| Compound | Symmetry | expt. | Functional | Result |
|---|---|---|---|---|
| defect chalcopyrite HgAl2Se4 | - | - | r2SCAN | high-frequency relative permittivity 6.36; ionic part of the relative permittivity 4.60; index of refraction 2.52; refractive index anisotropy (Δn) 0.092; optical reflectivity at photon energies below E_g 0.187; electronic polarizability volume 28.0 Å³ per formula unit |
| triclinic Sc4Ti3O12 | P1 | - | HSE06 | high-frequency relative permittivity 4.85; index of refraction 2.20; refractive index anisotropy (Δn) 0.070; optical reflectivity at photon energies below E_g 0.141; electronic polarizability volume 27.3 Å³ per formula unit |
| monoclinic Li3(N2H4)(BH4)3 | P21 | - | HSE06 | high-frequency relative permittivity 2.39; index of refraction 1.55; refractive index anisotropy (Δn) 0.020; optical reflectivity at photon energies below E_g 0.046; electronic polarizability volume 14.9 Å³ per formula unit |
| hexagonal LiTl3Mo2O8 | P63mc | - | HSE06 | high-frequency relative permittivity 3.80; index of refraction 1.95; refractive index anisotropy (Δn) 0.022; optical reflectivity at photon energies below E_g 0.104; electronic polarizability volume 28.4 Å³ per formula unit |
| BaCa2P2 | P-3m1 | - | r2SCAN and r2SCAN+rVV10 | high-frequency relative permittivity 6.10; ionic part of the relative permittivity 7.73; index of refraction 2.47; refractive index anisotropy (Δn) 0.049; optical reflectivity at photon energies below E_g 0.179; electronic polarizability volume 23.0 Å³ per formula unit |
| hexagonal strontium oxide chloride | P63mc | - | HSE06 | high-frequency relative permittivity 2.91; index of refraction 1.70; refractive index anisotropy (Δn) 0.007; optical reflectivity at photon energies below E_g 0.068; electronic polarizability volume 25.6 Å³ per formula unit |
| orthorhombic Al2SnSe4 | Cccm | - | HSE06 | high-frequency relative permittivity 8.05; index of refraction 2.84; refractive index anisotropy (Δn) 0.218; optical reflectivity at photon energies below E_g 0.229; electronic polarizability volume 29.8 Å³ per formula unit |
| monoclinic MnScF7 | P21 | - | HSE06 | high-frequency relative permittivity 2.65; index of refraction 1.63; refractive index anisotropy (Δn) 0.029; optical reflectivity at photon energies below E_g 0.057; electronic polarizability volume 9.14 Å³ per formula unit |
| AgCrTiS4 | Cm | - | HSE06 | high-frequency relative permittivity 10.0; index of refraction 3.17; refractive index anisotropy (Δn) 0.602; optical reflectivity at photon energies below E_g 0.270; electronic polarizability volume 23.7 Å³ per formula unit |
| monoclinic BiRuO4 | Pc | - | HSE06 | high-frequency relative permittivity 11.6; index of refraction 3.41; refractive index anisotropy (Δn) 0.670; optical reflectivity at photon energies below E_g 0.298; electronic polarizability volume 14.1 Å³ per formula unit |
| orthorhombic LaCuO3 | Ama2 | - | r2SCAN | high-frequency relative permittivity 6.16; ionic part of the relative permittivity 7.55; index of refraction 2.48; refractive index anisotropy (Δn) 0.635; optical reflectivity at photon energies below E_g 0.181; electronic polarizability volume 10.5 Å³ per formula unit |
| monoclinic KLiMnO2 | C2/m | - | r2SCAN+U and HSE06 | high-frequency relative permittivity 3.17; ionic part of the relative permittivity 6.29; index of refraction 1.78; refractive index anisotropy (Δn) 0.057; optical reflectivity at photon energies below E_g 0.079; electronic polarizability volume 6.72 Å³ per formula unit |
| orthorhombic MgCdSe2 | Pmc21 | - | HSE06 | high-frequency relative permittivity 4.98; index of refraction 2.23; refractive index anisotropy (Δn) 0.028; optical reflectivity at photon energies below E_g 0.145; electronic polarizability volume 14.8 Å³ per formula unit |
| α-manganese(II) molybdate | - | refractive index 2.11 (mean index, strongly birefringent) | HSE06 | high-frequency relative permittivity 3.65; index of refraction 1.91; refractive index anisotropy (Δn) 0.087; optical reflectivity at photon energies below E_g 0.098; electronic polarizability volume 9.66 Å³ per formula unit |
| K2CoCl4 | P21/c | - | r2SCAN+U+rVV10 and HSE06 | high-frequency relative permittivity 2.54; ionic part of the relative permittivity 2.91; index of refraction 1.59; refractive index anisotropy (Δn) 0.006; optical reflectivity at photon energies below E_g 0.052; electronic polarizability volume 15.5 Å³ per formula unit |
| rhombohedral Ba6SnNb4O18 | R-3m | - | HSE06 | high-frequency relative permittivity 4.28; index of refraction 2.07; refractive index anisotropy (Δn) 0.097; optical reflectivity at photon energies below E_g 0.121; electronic polarizability volume 51.9 Å³ per formula unit |
| Sc2S3 | P-1 | - | HSE06 | high-frequency relative permittivity 6.34; index of refraction 2.52; refractive index anisotropy (Δn) 0.107; optical reflectivity at photon energies below E_g 0.186; electronic polarizability volume 16.4 Å³ per formula unit |
| Y2MoSiO8 | I-4 | - | r2SCAN | high-frequency relative permittivity 4.30; ionic part of the relative permittivity 11.2; index of refraction 2.07; refractive index anisotropy (Δn) 0.086; optical reflectivity at photon energies below E_g 0.122; electronic polarizability volume 17.4 Å³ per formula unit |
| monoclinic Ba3In2(PO4)4 | P21/c | - | r2SCAN | high-frequency relative permittivity 2.94; ionic part of the relative permittivity 7.21; index of refraction 1.72; refractive index anisotropy (Δn) 0.015; optical reflectivity at photon energies below E_g 0.069; electronic polarizability volume 33.2 Å³ per formula unit |
| tetragonal SrCuSF | P4/nmm | - | HSE06 | high-frequency relative permittivity 4.54; index of refraction 2.13; refractive index anisotropy (Δn) 0.283; optical reflectivity at photon energies below E_g 0.130; electronic polarizability volume 8.67 Å³ per formula unit |
| Ca2ScOsO6 | P21/c | - | HSE06 | high-frequency relative permittivity 4.77; index of refraction 2.18; refractive index anisotropy (Δn) 0.034; optical reflectivity at photon energies below E_g 0.138; electronic polarizability volume 15.8 Å³ per formula unit |
| tetragonal Ag2CdSiSe4 | I-42m | - | HSE06 | high-frequency relative permittivity 6.56; index of refraction 2.56; refractive index anisotropy (Δn) 0.016; optical reflectivity at photon energies below E_g 0.192; electronic polarizability volume 31.4 Å³ per formula unit |
| triclinic C12H12F4O8Zn | P-1 | - | HSE06 | high-frequency relative permittivity 2.42; index of refraction 1.56; refractive index anisotropy (Δn) 0.191; optical reflectivity at photon energies below E_g 0.047; electronic polarizability volume 27.1 Å³ per formula unit |
| rhombohedral CaLaNS | R3m | - | HSE06 | high-frequency relative permittivity 5.83; index of refraction 2.42; refractive index anisotropy (Δn) 0.114; optical reflectivity at photon energies below E_g 0.172; electronic polarizability volume 12.2 Å³ per formula unit |